Simulation summary

When the aqueous cleavage of the Ge-Ge bond of GeH3-GeH3 (a cluster model of germanium) by OH⁻ with N(CH3)4⁺ (3 further explicit waters, etchant at 1 mol/L, its parts already together, direct path with no adduct) is calculated with LC-ωPBE-D3(BJ)/SMD//B3LYP-D4 (remark: this method missed its lab check; the change with temperature is unreliable; a structure keeps a stray imaginary mode; ωB97M-V's barriers for Ge and SiGe are far above those from measured etch rates), the log10 of the reaction rate per bond in 1/s from the Eyring equation at 80 °C with the preassociated etchant complex at 1 M is -4.3. We ran PBE0-D3(BJ)/SMD//B3LYP-D4 on the aqueous cleavage of the Si-Si bond of SiH(OSiH3)2-SiH3 (a cluster model of silicon's native oxide) by water (helped by H3PO4) (3 further explicit waters, etchant at 1 mol/L, associative path) (remark: this method missed its lab check; the change with temperature is unreliable) and found that its log10 k (Eyring, per bond, k in s⁻¹, 80 °C, 1 M etchant) is -4.7 and its log10 k (Eyring, per bond, k in s⁻¹, 160 °C, 1 M etchant) is -3.4.